First-principles data

Task: estimate the DFT (r2SCAN) result for CsCuAlF6 (Pnma).
Answer: closest Al–F contact distance 1.79 Å, closest Cu–F contact distance 1.89 Å and closest Cs–F contact distance 3.05 Å

Q: What does HSE06 + SOC give for holes in InSiSe3 (P-31m)?
A: The Seebeck coefficient α for a doping density of 1e+18/cm³ at 900 K is 744 μV K⁻¹, the Seebeck coefficient α for a doping density of 1e+19/cm³ at 900 K is 546 μV K⁻¹, the Seebeck coefficient α for a doping density of 1e+20/cm³ at 900 K is 348 μV K⁻¹ and the Seebeck coefficient α for a doping density of 1e+21/cm³ at 900 K is 158 μV K⁻¹.

Task: estimate the r²SCAN+U result for BaMn2O(PO4)2 (C2) (absolute temperature 600 K).
Answer: lattice thermal conductivity κL in the a direction 2.2 W/m-K, LTC along the b-axis 1.4 W/m-K and lattice part of the thermal conductivity along c 0.80 W/m-K

Q: What does DFT (r2SCAN) give for ZnAl2Se2S2 (C2)?
A: The maximum polar-mode LO frequency ωLO is 470 1/cm.